LiGa(CO3)2·10H2O in P-1 was studied in r2SCAN+rVV10, where its density equals 2.14 g/cm³, its energy above competing phases equals 17 meV/atom and its cohesive energy equals 4.05 eV/atom. RbSc$_2$PS$_2$ in P$\bar{3}$m1 was studied in r2SCAN+rVV10, where its density equals 3.37 g/cm³, its energy above competing phases equals 11 meV/atom and its cohesive energy equals 5.06 eV/atom. Within r2SCAN+U, AgFe$_2$CrOF$_8$ in Pnma is found to have a shear modulus of 40 GPa and a Young's modulus of 98 GPa. Ni$_2$ZrO$_4$ in P2/c was studied in r2SCAN+U, where its formation energy equals -2.31 eV per atom.